First-principles data

zircon-type ErVO4, calculated at 300 K / r²SCAN / cubic forces at classical thermal displacements percent of harmonic: 14 / four phonon percent of heat carrying phonons scattering: 6 / tunnelling percent of conductivity: 5
Ba2Ca(BO3)2 (space group C2/m), calculated at 600 K / r²SCAN / cubic forces at classical thermal displacements percent of harmonic: 20 / four phonon percent of heat carrying phonons scattering: 23 / tunnelling percent of conductivity: 29
FeAl (space group P4/mmm), calculated at 300 K / r²SCAN / cubic forces at classical thermal displacements percent of harmonic: 14 / four phonon percent of heat carrying phonons scattering: 12 / tunnelling percent of conductivity: 2
TlYbS2 (space group R-3m), at 300 K / r²SCAN / cubic forces at classical thermal displacements percent of harmonic: 22 / four phonon percent of heat carrying phonons scattering: 25 / tunnelling percent of conductivity: 4